Within PBEsol, a thin (010)-oriented layer of Cu2NiTi (about 8 Å thick (on the ordered crystal's own axes), with Co for the outermost Cu) is found to have a density of states within about 0.2 eV of the Fermi energy of 0.834 states/eV per atom, a DOS spin polarization near E_F of -16.44 % and a highest spin moment of any atom of 0.615 μ_B.
A (100)-oriented surface of tetragonal Zn2Cu4Y (space group I4/mmm) (15.9 Å film) was studied in N12, where its density of states within about 0.2 eV of the Fermi energy equals 0.408 states/eV per atom.
Within PBEsol, the (100) surface of Pd5Se (space group C2/m) (15.4 Å film) is found to have a density of states within about 0.2 eV of the Fermi energy of 0.845 states/eV per atom.
The (100) surface of LaRh2P2 (space group P4/nmm) (8.3 Å film) was studied in HISS, where its density of states within about 0.2 eV of the Fermi energy equals 0.218 states/eV per atom.